{"formula": "silver dicyanamide", "sg": "Pnma", "xc": "DFT-PBEsol", "computed min. direct gap [eV]": 3.477}
{"formula": "Ca2Pt2In", "sg": "C2/c", "case": "(100) in-plane biaxial strain of +1.5%, no out-of-plane cell relaxation", "xc": "hybrid DFT (HSE06)", "computed band gap [eV]": 0.00}